Q: What does ωB97M-V/SMD//B3LYP-D4 with no outer waters give for aqueous [Fe(H2O)6]²⁺ (octahedral, quintet)?
A: The lowest Wiberg bond order from Fe to water is 0.16 and the highest Wiberg bond order from Fe to water is 0.17.